Simulation summary

- Au3In4Sn2 (I-4m2): vdW-DF calculated energy gap 0.00 eV
- Fe4Al3, thin (001)-oriented layer, ~10 Å slab cut parallel to {100} of the cubic parent structure, with In occupying the outermost Al sites: DFT-LDA calculated energy gap 0.00 eV